DFT results

Task: estimate the r²SCAN with HSE06 band edges result for a gallium self-interstitial in BaGa4O7 in Pmn2_1 (remark: further charges may be stable).
Answer: triple donor level (+2/+3) above Ev 2.28 eV, triple donor level (+2/+3) below Ec 2.30 eV, double donor level (+1/+2) above Ev 2.85 eV, double donor level (+1/+2) below Ec 1.73 eV, donor level (0/+1) above Ev 4.55 eV and donor level (0/+1) below Ec 0.03 eV

Task: estimate the r²SCAN+rVV10 result for the (110) surface of BiPtTe in P213 (ending in Bi over BiPt2Te).
Answer: mean in-plane tensile surface stress 1.0 N/m

Q: What does HSE06 give for a Sr3(BO3)As(0001) slab in P6_3/mmc (terminated by a half-occupied layer of As, with Sr beneath, from the bulk band edges)?
A: The CBM depth below vacuum is 3.1 eV.

Q: What does r2SCAN give for a ScRuGa(011) slab in Imma (terminated by a half-occupied layer of Sc, with RuGa2 beneath)?
A: The E_vac − EF is 3.1 eV.